Simulation summary

Q: What does r2SCAN give for a lithium interstitial in wurtzite gallium(III) nitride (charge +1, C3v symmetry, local vibrational mode: the 2nd highest of 2, in a phonon gap)?
A: The fraction of the mode's kinetic energy localized on the defect's Li atom is 0.78, the mode KE fraction on one Ga at 2.32 Å from defect Li (higher of 2 values) is 0.03, the kinetic energy fraction of the mode localized on the smaller contributor of the 2 Ga neighbors at 2.32 Å from the defect Li is 0.03, the kinetic energy fraction of the mode localized on a Ga neighbor at 2.31 Å from the defect Li is 0.02 and the tilt of the defect Li atom's oscillation direction away from the c-axis is 2 deg.

Q: What does r2SCAN give for the carbon–hydrogen complex (C_{i}–H_{i}) in carbon in Fd-3m (charge 0, Cs symmetry, local vibrational mode: the 3rd highest of 7, a bend or wag of H across its bond to C)?
A: The fraction of the mode's kinetic energy localized on the defect's H atom is 0.67, the fraction of the mode's kinetic energy localized on the defect's C atom is 0.15, the E_kin(atom)/E_kin(mode) for one C at 1.31 Å from the defect C is 0.13, the fraction of the mode's kinetic energy on a nearby C atom is 0.02 and the angle between ⟨100⟩ and the displacement of the defect H atom is 7 deg.

Task: estimate the r2SCAN result for the phosphorus–phosphorus complex (P_{In}–P_{In}) in zincblende indium(III) phosphide in F-43m (charge +2, Cs symmetry, local vibrational mode: the 10th highest of 12 found about its light atoms, in a phonon gap) (remark: the defect has a further local mode, which wasn't calculated; further local modes may be missing; may depend on the cell's size and k-points).
Answer: E_kin(atom)/E_kin(mode) for one P at 2.29 Å from the defect P 0.02 and mode KE fraction on a P neighbor at 2.28 Å from the defect P (lower value of 2 such neighbors) 0.02

Q: What does r2SCAN give for the carbon–fluorine complex (C_{S}–F_{S}) in 2H-molybdenum disulphide in P63/mmc (2H polytype, at the measured lattice, charge -1, Cs symmetry, local vibrational mode: the highest of 4)?
A: The fraction of the mode's kinetic energy localized on the defect's C atom is 0.93, the kinetic energy fraction of the mode localized on a Mo neighbor at 1.94 Å from the defect C is 0.04 and the tilt of the defect C atom's oscillation direction away from the c-axis is 85 deg.

Q: What does r2SCAN give for the fluorine–silicon complex (F_{O}–Si_{Y}) in C-type yttria (charge -1, C1 symmetry, local vibrational mode: the highest of 2, mainly a stretch of O-Si)?
A: The mode kinetic energy fraction on O at 1.71 Å from the defect's Si is 0.63, the fraction of the mode's kinetic energy localized on the defect's Si atom is 0.29 and the angle between ⟨100⟩ and the displacement of the defect Si atom is 26 deg.

Task: estimate the r2SCAN result for the silicon–yttrium complex (Si_{Hf}–Y_{Hf}) in o-hafnia in Pca21 (charge -1, C1 symmetry, local vibrational mode: the 3rd highest of 3, mainly a stretch of O-Si) (remark: may lie within the host's longitudinal optical band).
Answer: normalised kinetic energy distribution (KED) weight of the O atom contributing more to the mode out of 2 nearby 0.28, kinetic energy distribution (KED) fraction for the more strongly contributing of 2 O atoms located 1.68 Å from the defect Si 0.23, fraction of the mode's kinetic energy localized on the defect's Si atom 0.12, fraction of the mode's kinetic energy on a nearby O atom (smaller contribution of 2 such atoms) 0.08, kinetic energy distribution (KED) fraction for the more weakly contributing of 2 O atoms located 1.68 Å from the defect Si 0.07 and mode kinetic energy fraction on O at 1.71 Å from the defect's Si 0.02

Task: estimate the r2SCAN result for Be on Si's site next to P on Si's site in 4H-SiC in P63mc (4H polytype, charge 0, C1 symmetry, local vibrational mode: the 3rd highest of 3, mainly a stretch of C-Be, in a phonon gap).
Answer: kinetic energy fraction of the mode localized on a C neighbor at 1.78 Å from the defect P 0.51, fraction of the mode's kinetic energy localized on the defect's Be atom 0.19, kinetic energy fraction of the mode localized on a C neighbor at 1.84 Å from the defect Be 0.06, kinetic energy fraction of the mode localized on a C neighbor at 1.84 Å from the defect P 0.03, fraction of the mode's kinetic energy localized on the defect's P atom 0.02 and kinetic energy fraction of the mode localized on a C neighbor at 1.83 Å from the defect P 0.02

Task: estimate the r2SCAN result for B on Ge's site next to P on Si's site in zinc-blende SiGe in F-43m (an ordered alloy, charge 0, C3v symmetry, local vibrational mode: the 3rd highest of 5, 2-fold degenerate, in a phonon gap).
Answer: fraction of the mode's kinetic energy localized on the defect's P atom 0.47, mode KE fraction on one Si at 2.12 Å from defect B (max. of 3 values) 0.06, 2nd largest fractional contribution to the mode kinetic energy among the 3 Si neighbours 2.12 Å away from the B of the defect 0.06 and 3rd largest fractional contribution to the mode kinetic energy among the 3 Si neighbors 2.12 Å away from the B of the defect 0.06